| Crystal | Symmetry | Theory | Calculated band gap [eV] | experiment |
|---|---|---|---|---|
| rhombohedral BiI3 | - | HSE06+D3 | 3.03 | band gap = 1.67 eV |
| SrAs2O6 | P-31m | DFT (r2SCAN) | 4.32 | - |
| Cd2SeCl2 | P3m1, trigonal | r²SCAN+rVV10 | 0.56 | - |
| RbRhTe2 | R-3m | hybrid DFT (HSE06) | 1.07 | - |
| HfSrTl2S4 | C2/c, monoclinic | hybrid DFT (HSE06) | 2.06 | - |
| B-V2O5 | C2/c | r²SCAN+rVV10 | 1.64 | V2O5 (Pmmn): band gap = 2.1 eV |
| Cs2TeS2 | Imm2, orthorhombic | hybrid DFT (HSE06) | 1.85 | - |
| defect chalcopyrite Ga2ZnTe4 | - | GW (G0W0 from r²SCAN) | 2.08 | band gap = 1.35 eV (defect chalcopyrite, 298 K, structure uncertain) |
| KVWO6 | Cc | hybrid DFT (HSE06) | 3.84 | - |
| SbTeI | P3m1, trigonal | rev-vdW-DF2 | 0.77 | SbTeI (phase not stated): optical gap = 1.28 eV (in the basal plane, E perpendicular to c) |
| tellurantimony (Sb2Te3) | - | hybrid DFT (HSE06) | 0.43 | band gap = 0.3 eV (300 K) |
| MoTaLiO6 | P31c, trigonal | DFT (r2SCAN) | 2.88 | - |